Calculations on a surface Ru atom (bonded to 9 Ru, and to N of the adsorbate; level with the adsorbate-free surface's top heavy atom) beside the adsorbed product of the step aniline → NHPh* + H* (aniline dissociates at a bond to H) on clean Ru(0001) surface (θ = 0.99 nm⁻²) with PBEsol ΔSCF on r2SCAN+rVV10 geometries (remark: its lab check passed, but had no case like this; the product may have lower forms) yield an E_B(Ru 3d5/2) (E_F = 0, calibrated to one experimental line) of 279.91 eV and a ruthenium 3d5/2 core-electron binding energy shift (ΔCEBE) from the same level in the substrate of -0.08 eV. Calculations on a surface Ru atom (bonded to 6 Al and 4 Ru, and to O of the adsorbate; level with the adsorbate-free surface's top heavy atom; one of 4 alike) beside reacted O2 (split into 2 × O (on Al and Ru)) on pristine RuAl(110) (θ = 1.00 nm⁻²) with RPBE ΔSCF on r2SCAN+rVV10 geometries (remark: its lab check passed, but had no case like this; its calibration, in a metal, may not carry over; other products may be lower) yield an E_B(Ru 3d5/2) (E_F = 0, calibrated to one experimental line) of 278.61 eV.